Calculated properties

## CsNaHfBr6 in P-31c
HSE06 hybrid DFT results
calculated bandgap: 4.7 eV

## BaPtSi in P21/c, #14
HSE06 hybrid DFT results
calculated bandgap: 0.0 eV

## AcNa2Se4Tb in P2/m, #10
HSE06 hybrid DFT results
remark: 4f levels left out
calculated bandgap: 2.8 eV

## CdCl6RbRh in P312, #149
r2SCAN+rVV10 results
calculated bandgap: 2.3 eV